Simulation summary

Calculations on In15Sn4Bi [P4/mmm] with r2SCAN yield a formation energy from the elements of 0.1 eV atom⁻¹.

With r2SCAN, we obtain for YAgSnS₃ [Pnma, No. 62] a formation energy from the elements of -1.1 eV atom⁻¹.

With r2SCAN, we obtain for LaOSe [Cmce, No. 64] a formation energy from the elements of -2.8 eV atom⁻¹.

Calculations on ScTa₅Ru₆ [Cmmm, No. 65] with r2SCAN yield a formation energy from the elements of -0.5 eV atom⁻¹.

Calculations on WCoPt [Imm2, No. 44] with r2SCAN yield a formation energy from the elements of -0.1 eV atom⁻¹.

Calculations on C13H8N4S4 [C2/c] with r2SCAN+rVV10 yield a formation energy from the elements of 0.2 eV atom⁻¹.

Calculations on Hf₂RhPd [C2/m, No. 12] with r2SCAN yield a formation energy from the elements of -0.8 eV atom⁻¹.

Calculations on Pd7Ag [Fm-3m] with r2SCAN yield a formation energy from the elements of 0.0 eV atom⁻¹.

With r2SCAN, we obtain for VRhGa [P6₃/mmc, No. 194] a formation energy from the elements of -0.6 eV atom⁻¹.

Calculations on Au₇In₂SnBi₂ [C2/m, No. 12] with r2SCAN yield a formation energy from the elements of 0.0 eV atom⁻¹.

Calculations on C₂₀H₂₆Cl₄F₂N₈P₄ [P1̄, No. 2] with r2SCAN+rVV10 yield a formation energy from the elements of -0.3 eV atom⁻¹.

With r2SCAN, we obtain for Mn4InC2As [P-6m2] a formation energy from the elements of -0.1 eV atom⁻¹.